Q: What does HISS give for N_O + H near the interface of amorphous Al$_{2}$O$_{3}$ on amorphous InGa$_{3}$Zn$_{2}$O$_{8}$ (depth in a-InGa$_{3}$Zn$_{2}$O$_{8}$ = 6.3 Å, relative to interface 1) (remark: one site in one model; includes a wider rearrangement of the stack; an unsure charge correction; the passivant doesn't stay bonded at the defect; not checked against measurements)?
A: The energy released on binding a free H atom, with the defect in charge state +5 both before and after is 4.31 eV, the energy released on binding a free H atom, with the defect in charge state +4 both before and after is 3.23 eV, the E$_{b}$(H) at E$_{F}$ = E$_{V}$ of a-InGa$_{3}$Zn$_{2}$O$_{8}$ (vs. free H atom, E$_{b}$ > 0 means bound) is 6.41 eV and the binding energy of H relative to a free H atom (positive if bound), Fermi level at midgap of amorphous InGa$_{3}$Zn$_{2}$O$_{8}$ is 4.50 eV.

Q: What does HISS give for C_O + H near the interface of amorphous Al$_{2}$O$_{3}$ on amorphous InGaZnO$_{4}$ (depth in a-InGaZnO$_{4}$ = 6.3 Å, relative to interface 2) (remark: one site in one model; the defect moves or rebonds away from this site; an unsure charge correction; its depth differs with its charge; the passivant doesn't stay bonded at the defect; not checked against measurements)?
A: The E$_{b}$(H) at E$_{F}$ = E$_{V}$ of a-InGaZnO$_{4}$ (vs. free H atom, E$_{b}$ > 0 means bound) is 5.40 eV, the binding energy of H relative to a free H atom (positive if bound), Fermi level at midgap of amorphous InGaZnO$_{4}$ is 3.63 eV and the H binding energy with E$_{F}$ at the conduction band edge of a-InGaZnO$_{4}$ (free-atom reference, positive = bound) is 1.85 eV.

Q: What does HISS give for P on Si's site with added H near the interface of HfO2 on Si(001) (0.4 Å into the Si from interface 1, the upper (001) face of Si against HfO2) (remark: one site in one model; not checked against measurements)?
A: The energy released on binding a free H atom, with the defect in charge state 0 both before and after is 3.18 eV.

Q: What does r2SCAN give for B on Si's site with added H near the interface of SiO2 on Si(001) (model 2) (2.8 Å into the Si from interface 1) (remark: one site in one model; includes a wider rearrangement of the stack; not checked against measurements)?
A: The energy released on binding a free H atom, with the defect in charge state -1 both before and after is 1.68 eV, the E$_{bind}$ (isolated H atom reference, E$_{F}$ = E$_{VBM}$(Si), > 0 if bound) is 2.38 eV, the E$_{b}$ vs. free H atom (E$_{F}$ at Si midgap, positive if bound) is 2.00 eV and the binding energy E$_{b}$ with respect to a free H atom (E$_{F}$ at the Si CBM, E$_{b}$ > 0 if bound) is 1.68 eV.

Q: What does HISS give for an N dangling bond (backed by three Ga) with added H near the interface of Si3N4 on GaN(1-100) (0.8 Å into the GaN from interface 1) (remark: one site in one model; a lower structure may be missing; not checked against measurements)?
A: The H binding energy E$_{b}$ (free-atom reference, E$_{F}$ at the GaN VBM, positive = bound) is 3.56 eV, the binding energy relative to an isolated H atom with the Fermi level at midgap of GaN (positive = bound) is 4.83 eV and the H binding energy relative to the gas-phase atom (positive when bound, electron chemical potential at the GaN CBM) is 2.80 eV.

Task: estimate the HSE06 result for V_O + H near the HfO$_{2}$/GaN(0001) interface (0.8 Å into amorphous HfO$_{2}$ from interface 1 (Ga face, (0001), of GaN)) (remark: one site in one model; includes a wider rearrangement of the stack; a lower structure may be missing; the passivant doesn't stay bonded at the defect; not checked against measurements).
Answer: energy released on binding a free H atom, with the defect in charge state +2 both before and after 2.49 eV and H binding energy E$_{b}$ (free-atom reference, E$_{F}$ at the GaN VBM, positive = bound) 4.48 eV

Task: estimate the r2SCAN result for the hydrogen–oxygen-vacancy complex in the vicinity of the Ge(001)–HfO$_{2}$ interface (0.4 Å into amorphous HfO$_{2}$ from interface 1, the upper Ge(001) face against HfO$_{2}$) (remark: one site in one model; includes a wider rearrangement of the stack; the carrier is trapped on other atoms nearby; the passivant doesn't stay bonded at the defect; not checked against measurements).
Answer: energy released on binding a free H atom, with the defect in charge state +1 both before and after 3.65 eV

Task: estimate the HISS result for an N dangling-bond site backed by two Si with H added, close to the Si$_{3}$N$_{4}$/polar-Al$_{0.25}$Ga$_{0.75}$N interfaces (4.6 Å into amorphous Si$_{3}$N$_{4}$ from interface 2 (N face, (000$\bar{1}$), of Al$_{0.25}$Ga$_{0.75}$N)) (remark: one site in one model; a lower structure may be missing; not checked against measurements).
Answer: energy released on binding a free H atom, with the defect in charge state 0 both before and after 4.80 eV, binding energy relative to an isolated H atom with the Fermi level at midgap of Al$_{0.25}$Ga$_{0.75}$N (positive = bound) 4.53 eV and H binding energy relative to the gas-phase atom (positive when bound, electron chemical potential at the Al$_{0.25}$Ga$_{0.75}$N CBM) 2.22 eV

Q: What does HISS give for C on Ga's site with added H near the interface of Al2O3 on GaN(0001) (3.3 Å into the GaN from interface 1, the Ga face, (0001), of GaN against Al2O3) (remark: one site in one model; not checked against measurements)?
A: The energy released on binding a free H atom, with the defect in charge state 0 both before and after is 3.63 eV and the H binding energy relative to the gas-phase atom (positive when bound, electron chemical potential at the GaN CBM) is 3.23 eV.

Task: estimate the HISS result for W on Ga's site with added H near the interface of amorphous Al2O3 on β-Ga2O3(-201) (2.3 Å on the β-Ga$_{2}$O$_{3}$ side of interface 1) (remark: one site in one model; not checked against measurements).
Answer: energy released on binding a free H atom, with the defect in charge state 0 both before and after 1.01 eV and binding energy (positive if bound) relative to a free H atom (Fermi level at the CBM of β-Ga2O3) 1.01 eV

Task: estimate the HISS result for Au on Si's site with added H near the interface of Si4O5N2 on Si(001) (3.4 Å into the Si from interface 1) (remark: one site in one model; not checked against measurements).
Answer: energy released on binding a free H atom, with the defect in charge state +1 both before and after 2.52 eV, energy released on binding a free H atom, with the defect in charge state 0 both before and after 2.59 eV, energy released on binding a free H atom, with the defect in charge state -1 both before and after 2.39 eV, energy released on binding a free H atom, with the defect in charge state -2 both before and after 2.34 eV, E$_{bind}$ (isolated H atom reference, E$_{F}$ = E$_{VBM}$(Si), > 0 if bound) 2.52 eV and E$_{b}$ vs. free H atom (E$_{F}$ at Si midgap, positive if bound) 2.58 eV

Q: What does HSE06 give for O-deficient site (V_O) with added H close to the a-Al$_{2}$O$_{3}$/a-SiO$_{2}$ interface (depth in a-Al$_{2}$O$_{3}$ = 2.1 Å, relative to interface 1) (remark: one site in one model; not checked against measurements)?
A: The energy released on binding a free H atom, with the defect in charge state +1 both before and after is 3.77 eV and the energy released on binding a free H atom, with the defect in charge state 0 both before and after is 2.17 eV.